Mg2NiCu (space group Fm-3m), (110) surface plane, 8.7 Å thin film by r2SCAN → D(E) averaged from about 0.2 eV below to about 0.2 eV above E_F 0.484 states/eV per atom
In6Ga2Bi (space group C2/m), (110) surface plane, 8.5 Å thin film by WC → D(E) averaged from about 0.2 eV below to about 0.2 eV above E_F 0.404 states/eV per atom
HfGa2-type TiAl2, (001) surface plane, 6.0 Å thin film by WC → D(E) averaged from about 0.2 eV below to about 0.2 eV above E_F 0.433 states/eV per atom
SrAg3Ga (space group I4mm), (100) surface plane, 4.7 Å thin film by r²SCAN+SOC → D(E) averaged from about 0.2 eV below to about 0.2 eV above E_F 0.517 states/eV per atom
WMoSiGe3 (space group Cm), (010) surface plane, 4.9 Å thin film by HSE06 → D(E) averaged from about 0.2 eV below to about 0.2 eV above E_F 0.324 states/eV per atom
Y2PtSi, (001) slab, ≈7-Å-thick layer with the outermost Y substituted by Lu, indices in the ordered crystal's lattice basis by HSEsol+SOC → D(E) averaged from about 0.2 eV below to about 0.2 eV above E_F 0.252 states/eV per atom
Y2Hf2N3 (space group C2/m), (001) surface plane, 5.5 Å thin film by r2SCAN → D(E) averaged from about 0.2 eV below to about 0.2 eV above E_F 0.725 states/eV per atom
SrRuRhP2 (space group I-4m2), (100) surface, 3.9 Å film by r2SCAN (remark: doubtful) → D(E) averaged from about 0.2 eV below to about 0.2 eV above E_F 0.607 states/eV per atom
Au2ZnAl2 (space group Pmmn), (010) surface plane, 8.7 Å thin film by r2SCAN → D(E) averaged from about 0.2 eV below to about 0.2 eV above E_F 0.332 states/eV per atom
SmCuSb2 (space group P4/nmm) by PBEsol → D(E) averaged from about 0.2 eV below to about 0.2 eV above E_F 2.402 states/eV per atom, spin polarization P close to the Fermi level 86.51 %, maximum local spin moment 5.363 μ_B
Ti2CoGa3 (space group P6_3/mmc), (10-10) surface plane, 8.7 Å thin film by HISS → D(E) averaged from about 0.2 eV below to about 0.2 eV above E_F 0.264 states/eV per atom, spin polarization P close to the Fermi level 4.13 %, maximum local spin moment 1.702 μ_B
LaPdAuIn (space group R3m), (11-20) surface plane, 4.7 Å thin film by r2SCAN → D(E) averaged from about 0.2 eV below to about 0.2 eV above E_F 0.377 states/eV per atom
VNi3 (space group P6_3/mmc) by LDA → D(E) averaged from about 0.2 eV below to about 0.2 eV above E_F 0.887 states/eV per atom
VGa3 (space group I4/mmm), (100) surface, 5.5 Å film by WC (remark: doubtful: the cell may not be fully relaxed) → D(E) averaged from about 0.2 eV below to about 0.2 eV above E_F 0.788 states/eV per atom, spin polarization P close to the Fermi level -8.19 %, maximum local spin moment 1.173 μ_B
VNiGe (space group P2_1/m), (001) surface plane, 13.4 Å thin film by N12 → D(E) averaged from about 0.2 eV below to about 0.2 eV above E_F 0.840 states/eV per atom
Cu3BiSe4 (space group Pmn2_1), (110) surface plane, 10.4 Å thin film by MS-PBEl → D(E) averaged from about 0.2 eV below to about 0.2 eV above E_F 0.671 states/eV per atom
Pt5Zn4Ga (space group P4/mmm), (110) surface, 8.0 Å film by HSE06 (remark: doubtful) → D(E) averaged from about 0.2 eV below to about 0.2 eV above E_F 0.298 states/eV per atom
PdNi (space group C2/m) by r2SCAN → D(E) averaged from about 0.2 eV below to about 0.2 eV above E_F 1.105 states/eV per atom, average Fermi velocity 2.968 10⁵ m/s, spin polarization P close to the Fermi level -77.16 %, maximum local spin moment 0.912 μ_B
Mg2AuAg (space group Fm-3m), (110) surface plane, 13.8 Å thin film by HSE06 → D(E) averaged from about 0.2 eV below to about 0.2 eV above E_F 0.301 states/eV per atom
Fe4Co5 (space group I4/mmm), (100) surface plane, 8.4 Å thin film by r²SCAN+rVV10 → D(E) averaged from about 0.2 eV below to about 0.2 eV above E_F 0.552 states/eV per atom, spin polarization P close to the Fermi level -54.12 %, maximum local spin moment 3.219 μ_B
TiTe4 (space group P4/mcc) by r²SCAN+SOC → D(E) averaged from about 0.2 eV below to about 0.2 eV above E_F 0.287 states/eV per atom
La6Co2N (space group C2/m), (110) surface plane, 7.5 Å thin film by HSE06 → D(E) averaged from about 0.2 eV below to about 0.2 eV above E_F 0.755 states/eV per atom
ZrTiPd2 (space group P4/mmm), (110) surface, 6.5 Å film by r2SCAN → D(E) averaged from about 0.2 eV below to about 0.2 eV above E_F 0.885 states/eV per atom
Ti2RhSi2 (space group C2/m) by PBEsol → D(E) averaged from about 0.2 eV below to about 0.2 eV above E_F 0.679 states/eV per atom